Simulation summary

[B2GP-PLYP-D3(BJ)//ωB97X-D3(BJ)] the gas-phase dissociative ionization e⁻ + MnCl(CO)2 → Mn(CO)2⁺ + Cl + 2 e⁻ (remark: not checked against measurements; spin-contaminated): thermochemical onset at 0 K = 10.37 eV
[ωB97M-V//ωB97X-D3(BJ)] dissociative electron ionisation of an isolated GeF(OH)₃ molecule into GeF(OH)₂⁺, neutral OH and 2 outgoing electrons (remark: not checked against measurements): thermochemical onset at 0 K = 12.81 eV
[PBE0-D3(BJ)//ωB97X-D3(BJ)] gas-phase dissociative ionization e⁻ + PCl2(NEtMe) → PCl2⁺ + NEtMe + 2 e⁻ (remark: not checked against measurements): thermochemical onset at 0 K = 11.64 eV
[PBE0-D3(BJ)//ωB97X-D3(BJ)] gas-phase ion-pair formation e⁻ + ZnEt(OiPr) → ZnEt⁻ + OiPr⁺ (rearranged) + e⁻ (remark: not checked against measurements): thermochemical onset at 0 K = 8.51 eV
[r2SCAN-D4//ωB97X-D3(BJ)] gas-phase ion-pair formation e⁻ + AuCl(PMe3) → Au(PMe3)⁺ + Cl⁻ + e⁻ (remark: not checked against measurements): thermochemical onset at 0 K = 6.76 eV
[r2SCAN-D4//ωB97X-D3(BJ)] gas-phase dissociative electron attachment e⁻ + Si(tBu)Cl3 → Si(tBu)Cl2 + Cl⁻ (remark: not checked against measurements): thermochemical onset at 0 K = 1.10 eV
[r2SCAN-D4//ωB97X-D3(BJ)] the gas-phase ion-pair formation e⁻ + MoH2F4 → MoH2F3⁺ (rearranged) + F⁻ + e⁻ (remark: not checked against measurements): thermochemical onset at 0 K = 9.50 eV
[ωB97M-V//ωB97X-D3(BJ)] O⁺ fragment ion production via e⁻ + MoO₂S → MoOS + O⁺ + 2e⁻ in the gas phase (remark: not checked against measurements): thermochemical onset at 0 K = 19.40 eV